Calculated properties

ordered Mg0.5Cd0.5Te [P-6m2], periodic 2/2 multilayer; PET-OMat-S (machine-learned potential); volume: 28.0 Å3/atom
U2CuAuSn2 [P-6m2], 1 + 1 superlattice; PBEsol; volume: 20.1 Å3/atom
MnFeCo6Ga4 intermetallic [Cmmm], periodic 2/2 multilayer; PET-OMat-S (machine-learned potential); volume: 11.9 Å3/atom
ordered Pd3Se0.5S0.5 [C2/m], periodic 2/2 multilayer; HISS; volume: 16.1 Å3/atom